Crystal, Symmetry, System, Method, Mean outward relaxation of the nearest neighbours around the defect [Å], Maximum displacement of a host atom from its unrelaxed position [Å]
Pt₄GeSi, C2/m, "neutral germanium-on-silicon antisite defect, 24-atom cell", GGA-PBEsol, 0.045, 0.055